First-principles data

HISS predicts that VFe2Zn3 [P4/mmm] (remark: doubtful: the cell isn't fully relaxed) has a theoretical VBM–CBM gap of 0.00 eV. As measured, bulk InAs (cubic, F-43m) has a band gap of 0.36 eV (300 K). HSEsol predicts that the (001) surface of InAs [P42/mnm] (6.5 Å film) has a theoretical VBM–CBM gap of 0.73 eV. HSEsol gives a (110)-oriented Ni3Te2Se4 surface [C2/m] (7.2 Å film) a theoretical VBM–CBM gap of 0.00 eV. DFT-HSE06 gives a (100)-oriented Ti5Te surface [Cmmm] (6.0 Å film) a theoretical VBM–CBM gap of 0.00 eV. DFT-HSE06 predicts that a (001)-oriented CdGeO3 surface [C2/c] (5.3 Å film) has a theoretical VBM–CBM gap of 2.95 eV. In experiments on bulk SrCu2SiS4 (trigonal), the band gap is 3.04 eV. DFT-r2SCAN predicts that a (100)-oriented SrCu2SiS4 surface [I-42m] (12.3 Å film) has a theoretical VBM–CBM gap of 1.80 eV. mBEEF predicts that the (100) surface of InGa4P5 [I-4m2] (7.8 Å film) has a theoretical VBM–CBM gap of 1.59 eV. DFT-r2SCAN predicts that ZrNi2Si2 [P4/nmm] has a theoretical VBM–CBM gap of 0.00 eV.